Relaxed structures from a DFT study of interstitial H near the interface of HfO2 on Ge(001)

They can include metastable forms and reference structures, such as a clean host or a free molecule. Learned potentials proposed many of the starting structures, and made any amorphous part.

A periodic cell (Ge88H5Hf37O86, charge -1), relaxed in HSE06:
216
Lattice="11.3521 0 0 0 11.3521 0 -0.0988 -0.4446 27.7928" pbc="T T T"
Ge 0.352 2.444 0.489
Ge 8.075 5.44 0.462
Ge 11.089 8.741 0.528
Ge 2.665 0.045 0.598
Ge 5.037 3.251 0.711
Ge 3.273 5.055 0.701
Ge 8.74 11.208 0.756
H 5.149 7.999 1.169
Ge 6.795 9.788 1.591
Ge 9.697 7.034 1.663
Ge 4.214 6.999 1.9
Ge 4.159 1.391 2.001
Ge 10.064 1.399 2.05
Ge 1.419 4.134 1.963
Ge 1.305 9.918 2.002
Ge 6.881 4.103 2.062
Ge 11.23 5.66 3.147
Ge 8.35 8.525 3.145
Ge 5.707 -0.022 3.259
Ge 2.781 8.444 3.292
Ge 8.489 2.777 3.358
Ge 5.617 5.684 3.431
Ge -0.003 -0.047 3.518
Ge 2.725 2.719 3.467
Ge 9.887 4.28 4.712
Ge 1.318 7.033 4.656
Ge 7.071 7.132 4.745
Ge 9.806 9.832 4.705
Ge 4.226 9.935 4.685
Ge 7.035 1.373 4.757
Ge 4.19 4.21 4.775
Ge 1.38 1.359 4.934
Ge 8.458 -0.045 6.138
Ge 2.754 5.653 6.115
Ge 5.622 8.523 6.146
Ge 11.284 8.454 6.105
Ge 2.848 -0.071 6.229
Ge 5.657 2.827 6.166
Ge 11.279 2.851 6.196
Ge 8.48 5.7 6.154
Ge 4.178 7.079 7.532
Ge 4.274 1.396 7.603
Ge 9.858 1.39 7.572
Ge 1.391 4.26 7.586
Ge 7.061 4.26 7.569
Ge 9.915 7.079 7.599
Ge 1.361 9.854 7.556
Ge 7.066 9.918 7.577
Ge 11.309 -0.046 8.95
Ge 5.689 -0.023 9.013
Ge 2.835 2.838 8.978
Ge 8.485 2.852 8.992
Ge -0.008 5.669 9.008
Ge 5.609 5.673 8.95
Ge 2.775 8.462 8.994
Ge 8.515 8.54 8.998
Ge 1.398 1.38 10.315
Ge 7.05 7.102 10.318
Ge 7.101 1.418 10.415
Ge 9.964 4.231 10.414
Ge 4.219 4.279 10.435
Ge 4.227 9.893 10.359
Ge 1.364 7.086 10.476
Ge 9.94 9.941 10.478
Ge 2.819 -0.007 11.722
Ge 8.531 5.757 11.699
Ge 0.042 2.747 11.8
Ge 5.663 2.827 11.799
Ge 5.633 8.464 11.763
Ge 8.574 0.089 11.875
Ge 2.749 5.644 11.892
Ge 0.01 8.534 11.953
Ge 7.277 4.175 13.056
Ge 7.049 9.989 13.088
Ge 4.165 1.434 13.167
Ge 4.211 7.059 13.249
Ge 1.339 4.193 13.305
Ge 9.9 7.069 13.313
Ge 1.515 9.998 13.296
Ge 10.053 1.41 13.39
Ge 5.936 5.715 14.287
Ge 5.505 -0.098 14.458
Ge 9.085 3.36 14.516
Ge 10.796 5.145 14.488
Ge 8.221 8.437 14.531
Ge 3.206 8.831 14.636
Ge 2.631 2.595 14.701
O 6.807 7.289 14.709
Ge 0.315 0.157 14.838
O 4.368 10.105 15.268
O 1.494 1.398 15.52
H 6.298 0.573 15.593
H 11.233 5.399 15.916
O 5.93 5.244 15.996
O 3.53 2.868 16.161
O 8.591 3.095 16.187
O 2.588 8.48 16.21
O 10.997 10.765 16.241
O 8.072 8.867 16.258
O 3.082 5.669 16.372
O 8.508 6.003 16.672
Hf 6.627 7.156 16.846
O 0.02 7.955 17.058
O 5.046 8.187 17.172
Hf 7.492 4.224 17.434
Hf 1.9 6.93 17.41
O 4.384 0.614 17.488
O 5.778 3.085 17.543
O 2.153 10.708 17.525
O 8.113 0.544 17.551
Hf 3.994 4.41 17.575
Hf 4.085 9.878 17.657
Hf 2.449 1.367 17.785
O 0.314 5.661 17.811
Hf 0.357 9.773 17.948
Hf 6.278 1.201 18.103
Hf 8.168 9.869 18.148
O 2.209 3.375 18.155
Hf 9.893 6.737 18.152
O 5.856 5.692 18.348
O 6.187 10.358 18.3
O 7.665 7.764 18.518
O 0.518 1.209 18.619
Hf 9.763 1.537 18.619
O 9.956 10.837 18.699
O 2.021 8.396 18.83
O 8.028 2.733 18.935
O 10.468 3.485 18.91
O 8.334 5.285 18.944
O 2.833 5.698 18.903
O 9.984 8.567 19.046
Hf 0.881 4.368 19.286
O 4.052 9.944 19.662
O 2.864 1.145 19.824
O 4.269 3.727 19.925
Hf 6.815 6.494 19.921
O 5.835 0.99 20.006
O 10.373 6.017 20.048
O 0.649 10.232 20.007
O 7.951 10.191 20.191
Hf 9.139 4.102 20.422
O 6.006 8.195 20.536
O 10.079 1.451 20.643
Hf 0.989 0.904 20.749
Hf 2.471 9.098 20.735
Hf 9.895 9.881 20.711
Hf 5.893 10.265 20.726
O 1.174 2.919 20.789
Hf 3.427 5.399 20.866
Hf 4.434 2.06 20.996
O 1.329 5.442 21.014
O 7.919 5.524 21.306
O 3.374 7.352 21.279
O 5.407 5.771 21.446
O 9.429 8.27 21.843
O 10.491 4.333 21.927
O 8.132 3.084 21.965
Hf 10.908 6.56 21.967
O 0.783 8.27 21.98
O 1.941 10.797 22.043
O 4.168 9.544 22.062
O 10.733 10.929 22.269
O 5.351 0.325 22.358
Hf 5.129 7.764 22.411
O 3.14 1.705 22.481
O 8.094 0.321 22.571
O 5.336 3.132 22.616
Hf 0.994 3.89 22.599
O 3.037 4.35 22.558
Hf 9.488 1.645 22.709
Hf 6.817 4.494 22.666
O 6.719 9.264 22.723
O 0.293 1.931 23.175
Hf 3.573 -0.194 23.355
O 6.719 6.747 23.377
Hf 0.605 9.726 23.418
O 0.744 5.764 23.522
O 9.498 6.366 23.488
Hf 8.348 8.146 23.629
Hf 6.722 -0.222 23.92
Hf 3.744 3.144 24.025
O 4.404 7.302 24.232
O 2.467 9.617 24.241
O 9.478 3.308 24.425
O 10.32 8.926 24.39
O 1.719 3.59 24.623
O 7.253 4.643 24.599
O 9.576 0.848 24.684
O 4.921 10.39 24.702
O 2.936 1.308 24.894
O 8.004 9.817 24.925
O 6.924 1.494 25.019
O 4.628 4.605 25.017
O 0.386 -0.34 25.102
Hf 0.941 1.624 25.12
Hf 9.281 5.22 25.106
Hf 5.875 6.151 25.214
Hf 1.429 5.676 25.482
O 8.067 7.043 25.536
Hf 3.721 8.769 25.627
Hf 9.803 10.451 25.64
Hf 8.55 2.158 25.851
O 2.261 7.397 25.901
O 10.94 5.648 26.106
O 5.593 7.917 26.352
O 11.008 2.28 26.63
O 8.616 3.998 26.919
O 2.413 4.736 26.949
O 8.633 0.406 27.035
H 0.36 7.903 27.04
H 5.419 2.409 27.099
Ge 7.268 7.772 27.134
O 3.299 9.948 27.192
O 6.704 5.933 27.389
O 1.501 0.856 27.606
O 9.937 9.683 27.647

A periodic cell (Ge88H5Hf37O86, net moment 1 μB), relaxed in HSE06:
216
Lattice="11.3521 0 0 0 11.3521 0 -0.0988 -0.4446 27.7928" pbc="T T T"
Ge 0.383 2.479 0.484
Ge 8.129 5.392 0.505
Ge 11.117 8.757 0.547
Ge 2.656 0.06 0.6
Ge 5.049 3.308 0.695
Ge 3.356 5.221 0.751
Ge 8.773 11.231 0.784
Ge 9.769 7.004 1.683
Ge 4.516 7.256 1.748
Ge 6.921 9.763 1.758
Ge 1.491 4.171 1.932
Ge 4.179 1.414 1.951
Ge 1.339 9.917 2.025
Ge 10.115 1.421 2.065
Ge 6.889 4.088 2.092
Ge 11.284 5.628 3.167
Ge 2.851 8.387 3.224
Ge 8.434 8.434 3.231
Ge 5.639 -0.048 3.258
Ge 2.758 2.728 3.45
Ge 8.514 2.77 3.366
Ge 5.617 5.733 3.376
Ge 0.025 -0.051 3.529
Ge 1.371 7.034 4.639
Ge 7.072 1.323 4.723
Ge 4.226 4.226 4.743
Ge 9.915 4.266 4.723
Ge 9.851 9.832 4.734
Ge 4.204 9.882 4.691
Ge 7.079 7.077 4.779
Ge 1.416 1.367 4.927
Ge 8.474 -0.069 6.149
Ge 5.673 2.798 6.123
Ge 2.781 5.641 6.106
Ge 11.325 8.43 6.106
Ge 5.646 8.509 6.149
Ge 2.87 -0.077 6.226
Ge 11.31 2.841 6.2
Ge 8.509 5.672 6.175
Ge 4.2 7.063 7.531
Ge 4.297 1.387 7.594
Ge 9.882 1.378 7.569
Ge 7.082 4.217 7.554
Ge 1.418 4.255 7.585
Ge 9.941 7.068 7.601
Ge 1.385 9.843 7.555
Ge 7.079 9.9 7.586
Ge -0.025 -0.063 8.947
Ge 5.629 5.642 8.937
Ge 5.706 -0.032 9.012
Ge 2.857 2.828 8.973
Ge 8.504 2.83 8.993
Ge 0.014 5.659 9.009
Ge 2.796 8.449 8.993
Ge 8.533 8.523 9
Ge 1.415 1.369 10.31
Ge 7.068 7.077 10.31
Ge 7.118 1.404 10.418
Ge 9.979 4.221 10.409
Ge 4.238 4.263 10.435
Ge 4.243 9.884 10.358
Ge 1.38 7.077 10.475
Ge 9.955 9.928 10.478
Ge 2.832 -0.016 11.722
Ge 8.547 5.74 11.701
Ge 0.053 2.735 11.793
Ge 5.682 2.815 11.803
Ge 5.645 8.444 11.754
Ge 8.587 0.074 11.874
Ge 2.766 5.633 11.886
Ge 0.022 8.522 11.953
Ge 7.292 4.164 13.066
Ge 7.058 9.972 13.081
Ge 4.181 1.423 13.168
Ge 4.221 7.047 13.248
Ge 1.348 4.185 13.296
Ge 9.911 7.058 13.315
Ge 1.525 9.988 13.292
Ge 10.059 1.405 13.386
Ge 5.945 5.705 14.29
Ge 5.515 -0.118 14.457
Ge 9.099 3.351 14.531
Ge 10.811 5.135 14.49
Ge 8.226 8.425 14.533
Ge 3.213 8.822 14.633
Ge 2.639 2.59 14.693
O 6.808 7.284 14.713
Ge 0.317 0.15 14.825
O 4.376 10.091 15.272
O 1.499 1.39 15.513
H 6.314 0.552 15.591
H 11.254 5.394 15.916
O 5.935 5.241 16.003
O 3.502 2.858 16.182
O 8.609 3.091 16.208
O 2.586 8.485 16.21
O 10.987 10.767 16.23
O 8.065 8.864 16.26
O 3.083 5.669 16.388
O 8.505 6.006 16.682
Hf 6.615 7.158 16.848
O 0.023 7.959 17.066
O 5.03 8.178 17.186
Hf 7.489 4.227 17.434
Hf 1.902 6.937 17.416
O 8.094 0.545 17.541
O 4.374 0.601 17.468
O 5.767 3.086 17.546
O 2.137 10.721 17.517
Hf 3.99 4.417 17.596
Hf 2.452 1.385 17.728
Hf 4.054 9.864 17.659
O 0.313 5.671 17.825
Hf 0.345 9.784 17.93
Hf 6.258 1.195 18.083
Hf 8.155 9.872 18.139
O 2.208 3.382 18.178
Hf 9.887 6.734 18.152
O 6.172 10.352 18.318
O 5.842 5.692 18.357
O 7.641 7.768 18.526
O 0.515 1.218 18.599
Hf 9.743 1.555 18.599
O 9.943 10.852 18.692
O 2.054 8.412 18.824
O 8.023 2.74 18.937
O 10.465 3.498 18.91
O 2.825 5.712 18.924
O 8.323 5.287 18.952
O 9.958 8.575 19.028
Hf 0.876 4.38 19.297
O 4.038 9.961 19.672
O 2.869 1.173 19.797
O 4.27 3.756 19.937
Hf 6.803 6.496 19.922
O 5.83 1.004 19.992
O 0.632 10.221 19.994
O 10.36 6.027 20.059
O 7.942 10.196 20.189
Hf 9.131 4.098 20.426
O 10.06 1.483 20.627
O 5.993 8.2 20.557
Hf 1.002 0.919 20.666
Hf 2.464 9.104 20.738
Hf 9.883 9.88 20.686
Hf 5.883 10.279 20.705
O 1.156 2.926 20.808
Hf 3.413 5.418 20.886
Hf 4.439 2.081 20.979
O 1.316 5.453 21.036
O 7.908 5.527 21.312
O 3.358 7.362 21.338
O 5.397 5.789 21.476
O 9.413 8.277 21.841
O 10.478 4.341 21.942
O 8.125 3.096 21.983
Hf 10.889 6.558 21.98
O 0.758 8.283 21.992
O 1.925 10.826 22.008
O 4.156 9.552 22.073
O 5.341 0.341 22.34
O 10.689 10.958 22.254
Hf 5.139 7.781 22.425
O 3.142 1.744 22.473
O 8.062 0.337 22.57
O 5.336 3.151 22.613
Hf 0.979 3.886 22.622
O 3.021 4.375 22.584
Hf 9.481 1.637 22.694
Hf 6.814 4.514 22.681
O 6.713 9.272 22.732
O 0.272 1.955 23.239
Hf 3.56 -0.154 23.313
O 6.724 6.742 23.406
Hf 0.548 9.769 23.386
O 9.471 6.389 23.521
O 0.697 5.745 23.551
Hf 8.34 8.178 23.617
Hf 6.701 -0.205 23.922
Hf 3.75 3.155 24.02
O 2.41 9.688 24.209
O 4.527 7.423 24.348
O 9.469 3.306 24.437
O 10.282 8.954 24.378
O 7.268 4.669 24.634
O 9.514 0.84 24.684
O 1.74 3.606 24.664
O 4.884 10.409 24.689
O 2.956 1.32 24.881
O 7.968 9.828 24.944
O 6.882 1.511 25.03
O 4.668 4.644 24.985
O 0.349 -0.323 25.105
Hf 9.305 5.185 25.103
Hf 0.962 1.628 25.15
Hf 5.907 6.143 25.254
Hf 1.409 5.672 25.507
O 8.023 7.115 25.583
Hf 3.596 8.851 25.565
Hf 9.777 10.465 25.648
O 2.191 7.445 25.801
Hf 8.517 2.15 25.855
O 10.925 5.64 26.152
O 11.01 2.293 26.631
O 5.496 7.924 26.633
O 8.626 3.989 26.922
O 2.478 4.866 26.987
H 0.356 7.924 27.039
O 8.613 0.41 27.057
H 5.456 2.447 27.093
Ge 7.456 7.71 27.236
O 3.278 9.94 27.2
O 6.776 5.941 27.418
H 5.146 7.737 27.535
O 1.509 0.87 27.58
O 9.906 9.665 27.656

A periodic cell (Ge88H4Hf37O86), relaxed in r2SCAN:
215
Lattice="11.3521 0 0 0 11.3521 0 -0.0988 -0.4446 27.7928" pbc="T T T"
Ge 0.385 2.517 0.474
Ge 8.113 5.445 0.548
Ge 11.142 8.742 0.508
Ge 2.627 0.071 0.566
Ge 5.086 3.303 0.64
Ge 3.391 5.23 0.702
Ge 8.852 11.253 0.772
Ge 9.838 6.966 1.67
Ge 4.577 7.278 1.678
Ge 7.103 9.679 1.655
Ge 4.194 1.403 1.878
Ge 1.547 4.17 1.921
Ge 1.344 9.901 2
Ge 10.15 1.442 2.073
Ge 6.893 4.075 2.085
Ge 5.621 11.205 3.129
Ge 11.315 5.587 3.164
Ge 2.848 8.336 3.169
Ge 8.5 8.35 3.231
Ge 2.792 2.693 3.427
Ge 8.511 2.747 3.354
Ge 5.593 5.705 3.352
Ge 0.04 11.28 3.514
Ge 7.075 1.233 4.642
Ge 1.383 7.01 4.627
Ge 4.21 9.814 4.638
Ge 4.237 4.19 4.736
Ge 9.927 4.231 4.711
Ge 9.867 9.81 4.722
Ge 7.078 7.025 4.754
Ge 1.443 1.338 4.904
Ge 5.676 2.723 6.078
Ge 2.787 5.607 6.096
Ge 11.329 8.394 6.093
Ge 5.66 8.473 6.122
Ge 8.472 11.245 6.128
Ge -0.022 2.809 6.183
Ge 8.519 5.638 6.158
Ge 2.897 11.238 6.189
Ge 9.891 1.345 7.545
Ge 7.092 4.161 7.516
Ge 4.212 7.031 7.514
Ge 1.401 9.812 7.529
Ge 4.305 1.345 7.58
Ge 1.423 4.228 7.579
Ge 9.942 7.038 7.591
Ge 7.081 9.867 7.574
Ge -0.013 -0.094 8.926
Ge 5.64 5.597 8.911
Ge 5.712 -0.065 9.006
Ge 2.866 2.796 8.96
Ge 8.514 2.796 8.975
Ge 0.014 5.632 9.003
Ge 2.804 8.419 8.977
Ge 8.534 8.491 8.992
Ge 1.418 1.342 10.3
Ge 7.072 7.038 10.301
Ge 7.124 1.378 10.408
Ge 4.248 4.233 10.424
Ge 9.977 4.194 10.402
Ge 4.245 9.855 10.353
Ge 1.383 7.054 10.464
Ge 9.962 9.9 10.465
Ge 2.835 -0.04 11.718
Ge 8.544 5.707 11.71
Ge 5.644 8.408 11.747
Ge 0.054 2.71 11.785
Ge 5.694 2.793 11.802
Ge 8.593 0.048 11.866
Ge 2.77 5.61 11.872
Ge 0.026 8.498 11.951
Ge 7.291 4.141 13.093
Ge 7.061 9.945 13.072
Ge 4.184 1.403 13.163
Ge 4.214 7.024 13.249
Ge 1.349 4.167 13.284
Ge 9.914 7.034 13.32
Ge 1.523 9.974 13.294
Ge 10.058 1.387 13.387
Ge 5.932 5.686 14.302
Ge 5.526 -0.13 14.452
Ge 10.826 5.12 14.499
Ge 8.226 8.409 14.54
Ge 9.113 3.333 14.556
Ge 3.214 8.812 14.629
Ge 2.649 2.584 14.688
O 6.797 7.271 14.725
Ge 0.316 0.144 14.831
O 4.383 10.082 15.278
O 1.502 1.39 15.522
H 6.319 0.54 15.588
H 11.273 5.382 15.923
O 5.91 5.231 16.024
O 3.521 2.868 16.171
O 8.645 3.072 16.248
O 2.579 8.497 16.211
O 10.963 10.788 16.243
O 8.052 8.862 16.268
O 3.069 5.681 16.373
O 8.497 5.994 16.685
Hf 6.604 7.155 16.863
O 0.002 7.973 17.059
O 5.014 8.169 17.198
Hf 7.491 4.219 17.447
Hf 1.887 6.945 17.413
O 8.085 0.549 17.534
O 4.366 0.603 17.466
O 2.121 10.728 17.512
O 5.764 3.087 17.553
Hf 3.994 4.436 17.585
Hf 2.444 1.392 17.738
Hf 4.036 9.864 17.656
O 0.296 5.684 17.829
Hf 0.33 9.795 17.939
Hf 6.249 1.196 18.088
Hf 8.149 9.879 18.146
O 2.206 3.395 18.166
Hf 9.872 6.748 18.165
O 6.164 10.347 18.319
O 5.824 5.697 18.375
O 7.649 7.765 18.534
O 0.508 1.239 18.602
Hf 9.742 1.566 18.586
O 9.934 10.865 18.701
O 2.036 8.427 18.816
O 10.456 3.517 18.92
O 2.82 5.725 18.914
O 8.014 2.738 18.953
O 8.304 5.287 18.966
O 9.964 8.583 19.051
Hf 0.877 4.389 19.293
O 4.021 9.981 19.666
O 2.861 1.181 19.804
O 4.262 3.764 19.946
Hf 6.794 6.501 19.94
O 5.824 1.011 19.999
O 0.63 10.248 19.998
O 10.332 6.051 20.073
O 7.933 10.209 20.198
Hf 9.12 4.105 20.434
O 5.979 8.213 20.537
O 10.056 1.488 20.63
Hf 0.994 0.938 20.701
Hf 2.447 9.125 20.729
Hf 9.874 9.891 20.707
Hf 5.874 10.291 20.711
O 1.145 2.948 20.804
Hf 3.402 5.43 20.886
Hf 4.426 2.087 20.992
O 1.301 5.471 21.029
O 7.908 5.546 21.343
O 3.347 7.383 21.288
O 5.391 5.797 21.498
O 9.362 8.291 21.86
O 8.108 3.094 21.994
O 10.45 4.366 21.96
Hf 10.836 6.58 22.001
O 0.716 8.29 21.97
O 1.906 10.831 22.028
O 4.141 9.574 22.064
O 10.679 10.956 22.277
O 5.318 0.369 22.352
Hf 5.112 7.803 22.413
O 3.109 1.746 22.468
O 8.062 0.337 22.571
O 5.319 3.162 22.64
Hf 0.959 3.918 22.619
O 3.005 4.394 22.59
Hf 9.475 1.639 22.684
Hf 6.811 4.511 22.7
O 6.688 9.31 22.72
O 0.262 1.961 23.197
Hf 3.537 -0.156 23.338
O 6.702 6.818 23.445
Hf 0.559 9.753 23.399
O 0.681 5.788 23.551
O 9.427 6.429 23.582
Hf 8.302 8.222 23.649
Hf 6.674 -0.167 23.92
Hf 3.712 3.162 24.03
O 4.354 7.319 24.23
O 2.421 9.643 24.205
O 10.273 8.956 24.387
O 9.464 3.388 24.472
O 9.569 0.894 24.688
O 1.692 3.614 24.653
O 7.218 4.722 24.652
O 4.883 10.41 24.694
O 2.91 1.321 24.886
O 7.961 9.89 24.936
O 6.92 1.544 25.02
O 4.587 4.626 25.046
O 0.363 -0.33 25.106
Hf 0.91 1.64 25.13
Hf 9.25 5.252 25.178
Hf 5.794 6.18 25.213
Hf 1.388 5.678 25.506
Hf 3.624 8.798 25.595
Hf 9.781 10.482 25.632
O 7.979 7.212 25.752
Hf 8.548 2.196 25.868
O 2.178 7.433 25.875
O 10.913 5.663 26.18
O 5.437 7.902 26.423
O 10.968 2.326 26.632
O 8.571 4.034 26.947
O 2.425 4.807 26.981
H 0.388 7.932 27
O 8.634 0.429 27.055
H 5.513 2.435 27.05
O 3.243 9.97 27.152
Ge 7.015 7.772 27.254
O 1.474 0.881 27.547
O 6.682 5.972 27.541
O 9.911 9.644 27.623
